{"formula": "cobaltite (cobalt arsenic sulfide)", "xc": "r²SCAN shifted to the HSE06 gap", "a-axis refractive index at 589 nm": 5.01, "n (E ∥ b, λ = 589 nm)": 5.05, "refractive index at 589 nm for light polarized along c": 4.97}
{"formula": "monoclinic GaIn2BiS6", "sg": "C2/c", "xc": "r²SCAN shifted to the HSE06 gap with spin–orbit coupling", "n (λ = 589 nm, E at 49° to a)": 3.06, "n (E ∥ b, λ = 589 nm)": 3.21, "refractive index (589 nm, 26° from c)": 3.48}
{"formula": "orthorhombic UAgCsS3", "sg": "Cmcm", "xc": "r²SCAN+rVV10 shifted to the HSE06 gap", "a-axis refractive index at 589 nm": 2.55, "n (E ∥ b, λ = 589 nm)": 2.17, "refractive index at 589 nm for light polarized along c": 2.63}
{"formula": "Fe2Ti2O7", "sg": "C2/m", "xc": "r²SCAN+U shifted to the HSE06 gap", "refractive index (589 nm, 25° from c)": 2.16, "n (E ∥ b, λ = 589 nm)": 2.20, "n (λ = 589 nm, E at 14° to a)": 2.27}
{"formula": "orthorhombic Ga2BaO3S", "sg": "Imm2", "xc": "r²SCAN shifted to the HSE06 gap", "a-axis refractive index at 589 nm": 1.94, "n (E ∥ b, λ = 589 nm)": 1.99, "refractive index at 589 nm for light polarized along c": 1.96}
{"formula": "rhombohedral InAsO3", "sg": "R3m", "xc": "r²SCAN shifted to the HSE06 gap", "real part of the refractive index at 589 nm with the electric field perpendicular to c": 1.90, "refractive index at 589 nm for light polarized along c": 1.88}
{"formula": "monoclinic ThCu2Tl2Te4", "sg": "C2/m", "xc": "r²SCAN+rVV10 shifted to the HSE06 gap", "refractive index (589 nm, 12° from c)": 4.02, "n (E ∥ b, λ = 589 nm)": 4.19, "n (λ = 589 nm, E at 32° to a)": 4.27}
{"formula": "FeGaF5", "sg": "C2/m", "xc": "r²SCAN+U shifted to the HSE06 gap", "refractive index at 589 nm in a direction 3° from the b axis": 1.49, "refractive index (589 nm, 22° from c)": 1.49, "n (λ = 589 nm, E at 60° to a)": 1.50}
{"formula": "rhombohedral InAg2LiCl6", "sg": "R3", "xc": "r²SCAN shifted to the HSE06 gap", "real part of the refractive index at 589 nm with the electric field perpendicular to c": 1.93, "refractive index at 589 nm for light polarized along c": 1.89}
{"formula": "trigonal IrMnZnO6", "sg": "P-31c", "xc": "r²SCAN+U shifted to the HSE06 gap", "real part of the refractive index at 589 nm with the electric field perpendicular to c": 3.99, "refractive index at 589 nm for light polarized along c": 3.43}
{"formula": "GaC4N2H4Cl3", "sg": "C2/c", "xc": "r²SCAN+rVV10 shifted to the HSE06 gap", "n (λ = 589 nm, E at 33° to a)": 1.74, "n (E ∥ b, λ = 589 nm)": 1.82, "refractive index (589 nm, 44° from c)": 1.83}
{"formula": "tetragonal La2SrTe4", "sg": "I-42d", "xc": "r²SCAN+rVV10 shifted to the HSE06 gap", "real part of the refractive index at 589 nm with the electric field perpendicular to c": 3.65, "refractive index at 589 nm for light polarized along c": 3.66}
{"formula": "C5H9NO5Rh", "sg": "P-1", "xc": "r²SCAN+rVV10 shifted to the HSE06 gap", "refractive index at 589 nm in a direction 33° from the b axis": 1.62, "n (λ = 589 nm, E at 32° to a)": 1.67, "refractive index (589 nm, 44° from c)": 1.93}
{"formula": "monoclinic OsFrCl6", "sg": "C2/c", "xc": "r²SCAN+rVV10 shifted to the HSE06 gap", "refractive index (589 nm, 26° from c)": 2.29, "n (λ = 589 nm, E at 20° to a)": 2.36, "refractive index at 589 nm in a direction 14° from the b axis": 2.44}
{"formula": "KAmO2(CO3)", "sg": "P63/mmc", "xc": "r²SCAN shifted to the HSE06 gap", "real part of the refractive index at 589 nm with the electric field perpendicular to c": 1.85, "refractive index at 589 nm for light polarized along c": 1.95}
{"formula": "orthorhombic CuY2RbS4", "sg": "Cmcm", "xc": "r²SCAN shifted to the HSE06 gap", "a-axis refractive index at 589 nm": 2.49, "n (E ∥ b, λ = 589 nm)": 2.41, "refractive index at 589 nm for light polarized along c": 2.57}
{"formula": "monoclinic PdCu2F8", "sg": "P21/c", "xc": "r²SCAN shifted to the HSE06 gap", "n (λ = 589 nm, E at 29° to a)": 2.02, "n (E ∥ b, λ = 589 nm)": 2.07, "refractive index (589 nm, 54° from c)": 2.18}
{"formula": "tetragonal BiSr2KF8", "sg": "I4/mmm", "xc": "r²SCAN shifted to the HSE06 gap", "real part of the refractive index at 589 nm with the electric field perpendicular to c": 1.57, "refractive index at 589 nm for light polarized along c": 1.58}
{"formula": "K3NaAg2As2", "sg": "Pm", "xc": "r²SCAN+rVV10 shifted to the HSE06 gap", "refractive index (589 nm, 36° from c)": 2.90, "n (λ = 589 nm, E at 48° to a)": 3.62, "n (E ∥ b, λ = 589 nm)": 4.36}
{"formula": "orthorhombic IrBaRb2O5", "sg": "Immm", "xc": "r²SCAN shifted to the HSE06 gap", "a-axis refractive index at 589 nm": 3.30, "n (E ∥ b, λ = 589 nm)": 2.70, "refractive index at 589 nm for light polarized along c": 2.37}
{"formula": "Cs2Zr7CI18", "sg": "R-3", "xc": "r²SCAN shifted to the HSE06 gap with spin–orbit coupling", "real part of the refractive index at 589 nm with the electric field perpendicular to c": 2.84, "refractive index at 589 nm for light polarized along c": 2.79}
{"formula": "La2MnCrO6", "sg": "P21/c", "xc": "r²SCAN+U shifted to the HSE06 gap", "refractive index (589 nm, 62° from c)": 2.29, "n (E ∥ b, λ = 589 nm)": 2.35, "n (λ = 589 nm, E at 26° to a)": 2.37}
{"formula": "orthorhombic Ag2Ni3HP3O12", "sg": "Ima2", "xc": "r²SCAN+U shifted to the HSE06 gap", "a-axis refractive index at 589 nm": 1.84, "n (E ∥ b, λ = 589 nm)": 1.82, "refractive index at 589 nm for light polarized along c": 1.80}
{"formula": "orthorhombic PdNiSr2O5", "sg": "Cmc21", "xc": "r²SCAN+U shifted to the HSE06 gap", "a-axis refractive index at 589 nm": 2.72, "n (E ∥ b, λ = 589 nm)": 2.73, "refractive index at 589 nm for light polarized along c": 2.40}